Na<sub>2</sub>H<sub>8</sub>AsPO<sub>10</sub> (Pm); LAK; cell volume per atom: 9.7 Å3/atom
HfGeO4 (I-4m2); RPBE+U; theoretical lowest direct band-gap energy E<sub>dir</sub>: 3.420 eV